First-principles data

crystal & symmetry & system & theory & density of states within about 0.2 eV of the Fermi level [states/eV per atom] \\
\hline
Cu$_3$HfZr (001) & No. 63 & 8.4 Å film & hybrid DFT (HSE06) & 0.678 \\
P$_2$ScZr (11$\bar{2}$0) & No. 166 & 9.2 Å film & DFT (r2SCAN) & 0.317 \\